Simulation summary

A surface Mo atom (bonded to 10 Mo, and to F and C of the adsorbate; level with the adsorbate-free surface's top heavy atom; one of 2 alike) beside intact adsorbed CF2 on clean Mo(110) surface (areal coverage of 0.89 per square nanometer) was studied in PBEsol ΔSCF on r2SCAN+rVV10 geometries (remark: its lab check passed, but had no case like this; at best metastable, as a reacted form is lower), where its EB(Mo 3d5/2) (EF = 0, calibrated to one experimental line) equals 227.83 eV and its molybdenum 3d5/2 core-electron binding energy shift (ΔCEBE) from the same level in the substrate equals -0.07 eV.

Within rev-vdW-DF2//r2SCAN+rVV10, the reaction WCl5 → WCl4* + Cl* (dissociative adsorption) on bare α-Al2O3(0001) (A_cell = 1.37 nm²) (remark: not checked against measurements) is found to have a final-state energy referenced to the separated reactants of -3.11 eV and a ΔE_rxn relative to the separated reactants, best site found of -3.51 eV.